Computed values

With DFT (r2SCAN), we obtain for As at the Si position adjacent to Sn at the Si position in α-quartz SiO₂ (lowest formation energy configuration for each q) (remark: not checked against measurements) a relaxation volume (charge +1, Fermi level at the valence band top) of 7.6 Å³, a relaxation volume (charge +1, Fermi level at the conduction band bottom) of 22.5 Å³, a slope of the formation energy with tensile biaxial strain in the (001) plane (charge +1, Fermi level at the valence band top) of -20 meV/%, a slope of the formation energy with tensile strain under uniaxial stress along [100] (charge +1, Fermi level at the valence band top, minimum over orientations) of -39 meV/% and a slope of the formation energy with tensile strain under uniaxial stress along [100] (charge +1, Fermi level at the valence band top, maximum over orientations) of 37 meV/%.

Calculations on Ta at an interstitial site in monoclinic HfO₂ (P2₁/c) (lowest formation energy configuration for each q) with DFT (r2SCAN) (remark: not checked against measurements) yield a relaxation volume (charge -1, Fermi level at the valence band top) of 16.5 Å³, a relaxation volume (charge -1, Fermi level at the conduction band bottom) of 15.6 Å³, a slope of the formation energy with tensile biaxial strain in the (001) plane (charge -1, Fermi level at the valence band top) of -306 meV/% and a slope of the formation energy with tensile strain under uniaxial stress along [100] (charge -1, Fermi level at the valence band top) of -191 meV/%.